Computed values

- low-density amorphous InGaZnO$_{4}$ (4.75 g/cm³), Ga atom (bonded to 4 O; 3.59 Å from the defect) at interstitial H (charge -1; as a hydroxyl; nearest metals Zn at 2.5 Å, In at 2.8 Å, Ga at 2.9 Å, In at 2.9 Å and Ga at 3.5 Å): HSE06 on r2SCAN geometries (remark: such values missed their lab check; a learned potential made the glass; it may ionize in a larger cell; metals trap two of the electrons, and in HSE06 such forms are almost never as stable as charge +1; includes a lasting rearrangement of the glass) ⁷¹Ga quadrupole coupling constant (C_Q) 13.2 MHz